Simulation summary

hexagonal MoSi2, (0001)-plane biaxial strain: +3%, cell clamped out of plane
functional: PET-OMat-S (machine-learned potential)
lowest optical phonon at the zone centre (negative if imaginary): 173.1 cm⁻¹

MgAl (P2/m), uniaxially strained by -0.5% along [001]
functional: DFT (PBEsol)
remark: doubtful
density of states within about 0.2 eV of the Fermi level: 0.449 states/eV per atom

ScHf2Nb (Pmm2), -1% biaxial strain in the (001) plane
functional: MS2
density of states within about 0.2 eV of the Fermi level: 0.877 states/eV per atom
mean Fermi velocity: 3.062 10⁵ m/s
energy relative to the unstrained cell: 2.740 meV/atom
mean in-plane stress, positive in tension: -1.897 GPa

AsF5 (I4/m), -1.6% isotropic strain within the (001) plane
functional: SevenNet-0+D3(BJ) (machine-learned potential)
energy relative to the unstrained cell: 0.503 meV/atom
mean in-plane stress, positive in tension: -0.369 GPa

Ge5Si3 (Cm)
functional: Tersoff (force field)
volume: 21.6 Å³ per atom

ErNbC2 (R-3m)
functional: DFT (r2SCAN)
net moment: 0.74 μB per atom

CaZn2O3 (P3m1)
functional: SevenNet-0 (machine-learned potential)
lowest optical phonon at the zone centre (negative if imaginary): 35.88 cm⁻¹

EuGa4Al8 (I4/mmm)
functional: PBE+U
net moment: 0.55 μB per atom